Crystal & Symmetry & System & Theory & Remark & Result \\
\hline
ordered In$_{0.25}$Ga$_{0.25}$Al$_{0.5}$P & Pm, monoclinic & +0.75% [010] uniaxial strain & r2SCAN & - & orientationally averaged effective hole mass (harmonic average) 0.408 m_0; energy relative to the unstrained structure 0.466 meV per atom; uniaxial stress (tension positive) 0.949 GPa \\
WMoS4 & P-6m2 & - & SCAN & - & orientationally averaged effective hole mass (harmonic average) 0.717 m_0 \\
LiNbO3 & P21/c & - & PBEsol & doubtful & orientationally averaged effective hole mass (harmonic average) 3.506 m_0 \\
MgSnO$_{3}$ (magnesium tin oxide) & P4mm, tetragonal & in the unit cell of MgGeO$_{3}$ & vdW-DF & doubtful & orientationally averaged effective hole mass (harmonic average) 1.191 m_0 \\
Mg$_{2}$BeZnTe$_{4}$ (magnesium beryllium zinc telluride) & R3m, rhombohedral & - & PBE & - & orientationally averaged effective hole mass (harmonic average) 0.340 m_0 \\
ferroelectric TaLiO$_{3}$ & - & under biaxial strain of +2.4% in the (11-20) plane & vdW-DF-cx & - & orientationally averaged effective hole mass (harmonic average) 1.826 m_0 \\
GeSi2N4 & P21/m & +1.6% biaxial strain in the (001) plane & PBE & - & orientationally averaged effective hole mass (harmonic average) 1.118 m_0; mean in-plane stress σ$_{∥}$ (positive = tensile) 6.207 GPa \\
Cs2In2Br3F3 & R3m & +1.2% biaxial strain in the (0001) plane & LDA & - & orientationally averaged effective hole mass (harmonic average) 1.254 m_0; energy relative to the unstrained structure 1.072 meV per atom; mean in-plane stress σ$_{∥}$ (positive = tensile) 0.592 GPa \\